DFT results

According to r2SCAN meta-GGA, MoCrB₂ [Amm2, #38] has a ρ of 7.553 g/cm³, a mean nearest-neighbour distance of 2.021 Å, a unit-cell edge length a of 2.997 Å, a b of 3.040 Å, a lattice constant c of 8.181 Å and a mean distance between the molybdenum site and the 7 closest atoms of 2.290 Å. According to r2SCAN meta-GGA, ZrVAs [Fmmm, #69] has a mean atomic volume of 17 Å^3/atom.